Nb5Ru6In (P2/m)
functional: r²SCAN
ε2^inter(3 eV): 30
ε2^inter(5 eV): 15